Compound, System, Theory, Remark, Result
amorphous In-Ga-Zn oxide (In:Ga:Zn = 1:1:2), "O atom (bonded to 2 In and 2 Zn at 2.03 to 2.11 Å), defect-free, quenched sample 1", r2SCAN with semicore states, such values missed their lab check; a learned potential made the glass, quadrupole coupling C_Q of ¹⁷O -2.06 MHz
InGaZnO4 (amorphous), "O atom (bonded to 2 In and 2 Ga; to 1 In and 2 Ga without the defect; 3.16 Å from the defect) at interstitial H (charge -1; as a hydroxyl; nearest metals In at 2.4 Å, Zn at 2.5 Å, Ga at 2.6 Å, Zn at 2.9 Å and In at 3.0 Å)", r²SCAN, "such values missed their lab check; a learned potential made the glass; the structure isn't a minimum in HSE06; it may ionize in a larger cell; metals trap two of the electrons, and in HSE06 such forms are almost never as stable as charge +1", quadrupole coupling C_Q of ¹⁷O -2.51 MHz; field-gradient asymmetry η 0.80
"indium gallium oxide (amorphous, 1 In per 1 Ga)", "O atom (bonded to 3 In and 1 Ga at 1.93 to 2.39 Å), quenched structure 2, no defects", LAK on r2SCAN geometries, such values missed their lab check; a learned potential made the glass, quadrupole coupling C_Q of ¹⁷O -1.33 MHz
amorphous oxide with a metal composition of In:Ga:Zn = 1:1:4, "O atom (neighbours Zn at 1.83 Å (which has 3 O), Zn at 1.92 Å (4 O), In at 2.12 Å (6 O), Zn at 2.50 Å (5 O); 3.26 Å from the defect) at an O vacancy holding one H (charge +1; as H on metal; the missing O was bonded to 1 In and 2 Zn; nearest metals Zn at 1.8 Å, In at 2.0 Å, Zn at 3.0 Å, Zn at 3.1 Å and Ga at 3.1 Å)", HSE06 on r2SCAN geometries, such values missed their lab check; a learned potential made the glass, quadrupole coupling C_Q of ¹⁷O 3.95 MHz; field-gradient asymmetry η 0.21
amorphous In-Ga-Zn oxide (In:Ga:Zn = 3:1:2), "O atom (bonded to 1 In and 2 Zn at 1.88 to 2.04 Å), defect-free, quenched sample 5", LAK on r2SCAN geometries, such values missed their lab check; a learned potential made the glass, quadrupole coupling C_Q of ¹⁷O 3.69 MHz
amorphous oxide with a metal composition of In:Ga:Zn = 2:1:1, "O atom (bonded to 3 In and 1 Ga; 2.43 Å from the defect) at an O vacancy (charge +2; the missing O was bonded to 2 In and 1 Ga; nearest metals In at 2.3 Å, Ga at 2.4 Å, In at 2.4 Å, In at 2.7 Å and Ga at 3.5 Å)", HSE06 on r2SCAN geometries, such values missed their lab check; a learned potential made the glass; includes a lasting rearrangement of the glass, quadrupole coupling C_Q of ¹⁷O 3.89 MHz
amorphous In-Ga-Zn oxide (In:Ga:Zn = 2:1:3), "O atom (bonded to 1 Ga and 3 Zn; 3.77 Å from the defect) at interstitial H (charge -1; as a hydroxyl; nearest metals Zn at 2.4 Å, Zn at 2.5 Å, In at 2.6 Å, In at 2.6 Å and In at 2.7 Å)", r²SCAN, "such values missed their lab check; a learned potential made the glass; metals trap two of the electrons, and in HSE06 such forms are almost never as stable as charge +1; includes a lasting rearrangement of the glass", quadrupole coupling C_Q of ¹⁷O -2.47 MHz; field-gradient asymmetry η 0.78
amorphous In-Zn oxide (In:Zn = 1:5), "O atom (bonded to 4 Zn; 2.77 Å from the defect) at interstitial H (charge -1; as a hydroxyl; nearest metals Zn at 2.4 Å, Zn at 2.5 Å, Zn at 2.5 Å, Zn at 2.6 Å and Zn at 2.7 Å)", r²SCAN, "such values missed their lab check; a learned potential made the glass; metals trap two of the electrons, and in HSE06 such forms are almost never as stable as charge +1; includes a lasting rearrangement of the glass", quadrupole coupling C_Q of ¹⁷O 1.89 MHz; field-gradient asymmetry η 0.63
amorphous oxide with a metal composition of In:Ga:Zn = 1:4:1, "O atom (bonded to 2 In and 2 Ga; 3.11 Å from the defect) at an O vacancy (charge +2; the missing O was bonded to 2 In and 1 Ga; nearest metals Ga at 2.2 Å, In at 2.5 Å, In at 2.6 Å, Ga at 3.1 Å and In at 3.4 Å)", r²SCAN, such values missed their lab check; a learned potential made the glass, quadrupole coupling C_Q of ¹⁷O -2.46 MHz; field-gradient asymmetry η 0.35
In2O3 (amorphous), "O atom (bonded to 5 In; to 4 In without the defect; 3.41 Å from the defect) at interstitial H (charge +1; as a hydroxyl; nearest metals In at 2.5 Å, In at 2.6 Å, In at 2.7 Å, In at 2.7 Å and In at 2.7 Å)", HSE06 on r2SCAN geometries, such values missed their lab check; a learned potential made the glass, quadrupole coupling C_Q of ¹⁷O 2.75 MHz
amorphous In-Ga-Zn oxide (In:Ga:Zn = 3:2:1), "O atom (bonded to 1 In, 1 Ga and 1 Zn; 3.23 Å from the defect) at interstitial H (charge +1; as a hydroxyl; nearest metals Ga at 2.4 Å, Zn at 2.5 Å, Ga at 3.1 Å, In at 3.2 Å and Zn at 3.7 Å)", HSE06 on r2SCAN geometries, such values missed their lab check; a learned potential made the glass, quadrupole coupling C_Q of ¹⁷O -3.46 MHz
amorphous In-Ga oxide (In:Ga = 3:1), "O atom (bonded to 4 In at 2.14 to 2.47 Å), defect-free, quenched sample 2", LAK on r2SCAN geometries, such values missed their lab check; a learned potential made the glass, quadrupole coupling C_Q of ¹⁷O -1.73 MHz
amorphous In-Ga oxide (In:Ga = 2:1), "O atom (bonded to 2 In and 2 Ga; 3.22 Å from the defect) at interstitial H (charge +1; as a hydroxyl; nearest metals In at 2.4 Å, In at 2.6 Å, In at 2.7 Å, In at 2.7 Å and Ga at 2.9 Å)", HSE06 on r2SCAN geometries, such values missed their lab check; a learned potential made the glass, quadrupole coupling C_Q of ¹⁷O -2.03 MHz
amorphous oxide with a metal composition of In:Ga:Zn = 2:1:2, "O atom (bonded to 1 In and 3 Zn at 1.95 to 2.17 Å), quenched structure 3, no defects", r2SCAN with semicore states, such values missed their lab check; a learned potential made the glass, quadrupole coupling C_Q of ¹⁷O 1.09 MHz
amorphous oxide with a metal composition of In:Ga:Zn = 1:3:6, "O atom (bonded to 1 In, 1 Ga and 2 Zn; 2.56 Å from the defect) at an O vacancy holding one H (charge -1; as H on metal; the missing O was bonded to 1 Ga and 2 Zn; nearest metals Ga at 1.5 Å, Zn at 1.7 Å, Zn at 1.8 Å, Zn at 2.7 Å and Ga at 3.3 Å)", r²SCAN, "such values missed their lab check; a learned potential made the glass; metals trap two of the electrons, and in HSE06 such forms are almost never as stable as charge +1", quadrupole coupling C_Q of ¹⁷O -2.60 MHz; field-gradient asymmetry η 0.46
amorphous In-Zn oxide (In:Zn = 1:3), "O atom (bonded to 1 In and 3 Zn; 3.51 Å from the defect) at interstitial H (charge +1; as a hydroxyl; nearest metals Zn at 2.5 Å, Zn at 2.5 Å, Zn at 2.5 Å, Zn at 2.6 Å and Zn at 2.7 Å)", r²SCAN, "such values missed their lab check; a learned potential made the glass; the sign means little, as η is near 1", quadrupole coupling C_Q of ¹⁷O -1.65 MHz; field-gradient asymmetry η 0.99